Computed values

Calculations on the gas-phase dissociative electron attachment e⁻ + Te(vinyl)2 → Te(vinyl) + C2H3⁻ with ωB97M-V//ωB97X-D3(BJ) (remark: not checked against measurements) yield a thermochemical threshold energy at 0 K of 1.87 eV.
Calculations on the reaction CH3CH(CH2)CH3* → CH3C(CH2)CH3* + H* on Al-terminated Al3Ta(110) with rev-vdW-DF2 (remark: not checked against measurements) yield a reaction energy (each species adsorbed separately) of 0.73 eV.
With r2SCAN+rVV10, we obtain for the reaction MoOF4 → MoOF3* + F* at a full inhibitor layer of butanethiol (bound by BuSH → C4H9S* + ½ H2; 5.9 per nm²) on bare Mo(110) (1.54 nm² cell) (remark: not checked against measurements; from a constrained structure, not a true saddle; the inhibitors move aside, over an unknown barrier; the top may be a constrained point on the way into the layer) a transition-state energy (relative to the separated reactants) of 0.13 eV.
Calculations on the first intermediate in the aqueous cleavage of the Si-O bond of Si(OSiH3)(OH)F-OSiH3 (a cluster model of SiO2) by water (3 further explicit waters, in pure water, associative path; at this point: adduct) with ωB97M-V/SMD//B3LYP-D4 yield a Si-O Wiberg bond order (bond to the leaving group) of 0.69, an intrinsic atomic orbital charge on the central Si of 1.92 e and an intrinsic atomic orbital charge on the leaving O of -1.02 e.
Calculations on vacancies created by randomly removing Pt atoms in PtSi (Pnma) (6% of Pt sites, equivalent to 3.0 per 100 total lattice sites) with DFT-PBEsol (remark: the perfect host distorts too; part may come from the host's own distortion) yield a root-mean-square displacement of the atoms from their lattice sites of 0.13 Å and a largest principal strain against the perfect crystal at equal volume (in any cell, uncertain by up to 2 points) of 1.6 %.
With harmonic transition-state theory on RPBE//rev-vdW-DF2, we obtain for scission of surface-bound CHCC(O)CCHCHC into surface-bound CCHCHCC(C)O and CH on Ir(111) a log10 of the forward rate constant in s⁻¹ (200 °C) of 0.1, a log10 of the forward rate constant in s⁻¹ (300 °C) of 2.4, a log10 of the forward rate constant in s⁻¹ (400 °C) of 4.0 and a log10 of the backward rate constant in s⁻¹ (300 °C, per site at unit coverages) of -1.3.
With transition-state theory on r2SCAN-D4//PBE0-D3(BJ), we obtain for the gas-phase reaction GaH2(NHtBu) → GaH + tBuNH2 (remark: not checked against measurements) a log10 of the high-pressure rate constant in s⁻¹ (200 °C) of -11.7, a log10 of the high-pressure rate constant in s⁻¹ (300 °C) of -7.3 and a log10 of the high-pressure rate constant in s⁻¹ (400 °C) of -4.1.
Calculations on an interstitial Si atom (Siᵢ) in zincblende BAs (charge state +2, free-carrier scattering neglected, defect concentration 1 × 10²⁰ cm⁻³) with PBEsol (partly with r2SCAN force constants) + T-matrix and Boltzmann transport (remark: the same calculation in r2SCAN missed its lab check on dopants that give free carriers; from a small supercell, whose images affect the defect strongly) yield a lattice thermal conductivity at 300 K (with only the defect's force-constant change, as if it had no mass) of 140 W/(m K).
With r2SCAN+rVV10, we obtain for the reaction HfCl4 → HfCl3* + Cl* at a full inhibitor layer of butanethiol (bound by BuSH → C4H9S* + ½ H2; 5.4 per nm²), less one molecule per cell, on clean platinum (111) surface (1.67 nm² supercell) (remark: not checked against measurements; the inhibitors move aside, over an unknown barrier; the top may be a constrained point on the way into the layer) a transition-state energy (relative to the separated reactants) of -0.51 eV and a shift of the transition-state energy by the inhibitor (inhibited less uninhibited surface, each at its best site) of 1.17 eV.
Calculations on the gas-phase dissociative ionization e⁻ + SnHEt3 → SnHEt2 + C2H5⁺ + 2 e⁻ with ωB97M-V//ωB97X-D3(BJ) (remark: not checked against measurements) yield a thermochemical threshold energy at 0 K of 10.74 eV.
With r2SCAN ΔSCF on HSE06 geometries, we obtain for an Al atom (bonded to 4 O at 1.81 to 1.95 Å and 1 N at 1.95 Å; 1.0 Å into the amorphous Al2O3 from the interface at the N face (000-1) of Al0.25Ga0.75N) in a stack of Al₀.₂₅Ga₀.₇₅N(0001)–Al₂O₃ interface structure (remark: atoms' shifts narrowly missed their lab check; one small model of the interface; the glass has partly ordered; the frozen core made Al's shifts 12% off in test molecules; includes this model's interface dipole) a core-level Al 2p binding-energy shift (relative to the mean line inside the Al0.25Ga0.75N) of 1.31 eV.
With r2SCAN on HSE06 geometries, we obtain for a P dopant on a N site (P_N) in beta-Si₃N₄ (P6₃/m) (charge +1, spin 1/2, on the N site with 3 Si at a mean 1.73 Å, about C3h symmetry, nucleus: N with 3 Si at 1.71 to 1.74 Å, 2.99 Å from the atom with the most spin, mean of 6 alike) (remark: this charge is never the stable one; in a test radical the isotropic part was over 25% off the all-electron value) an isotropic ¹⁴N hyperfine coupling a of 1.67 MHz and an axial ¹⁴N hyperfine coupling b (A∥ = a + 2b) of 0.78 MHz.